BiNi3O6 (R-3); r²SCAN+U+rVV10; formation energy per atom: -1.1 eV/atom
GaV2O6 (Cm); r²SCAN+U; volume per atom: 12 Å3/atom
NiFe2SiO6 (Cmcm); r²SCAN+U; magnetic moment per atom: 0.0 μ_B/atom
AgSnF5·H2O (Pc), (010) surface; DFT-r2SCAN; surface energy per unit area: 0.2 J/m^2
AgFeSeO4 (Imma); r²SCAN+U+rVV10; largest local moment: 3.92 Bohr magnetons; saturation magnetic polarisation Js: 0.00 T; energy advantage of parallel spin alignment over the best alternative arrangement: -25 meV per magnetic atom
NaSr2LaFe2Os2O12 (P4/mmm); r²SCAN+U; largest local moment: 3.85 Bohr magnetons; saturation magnetic polarisation Js: 0.00 T; energy advantage of parallel spin alignment over the best alternative arrangement: -229 meV per magnetic atom
Cs2MnI4 (P2_1/m); r²SCAN+U+rVV10; largest local moment: 4.49 Bohr magnetons; saturation magnetic polarisation Js: 0.00 T; energy advantage of parallel spin alignment over the best alternative arrangement: -1 meV per magnetic atom
Li4CoFeS4 (Cm); DFT-r2SCAN; largest local moment: 3.26 Bohr magnetons; saturation magnetic polarisation Js: 0.00 T; energy advantage of parallel spin alignment over the best alternative arrangement: -89 meV per magnetic atom
FeSn2Ge (P-3m1); DFT-r2SCAN; mass density: 5.88 g/cc; decomposition energy ΔEd (compound minus competing phases): 79 meV per atom; cohesive energy per atom: 3.71 eV/atom; D(EF): 0.34 per eV per atom
MnCoGe2 (C2/m); DFT-r2SCAN; volume per atom: 14 Å3/atom
BaBiSbSe2 (P2_1/m), without spin polarization; DFT-r2SCAN; formation energy per atom: -1.1 eV/atom
Ni2OH2 (P1); r²SCAN+rVV10; volume per atom: 10 Å3/atom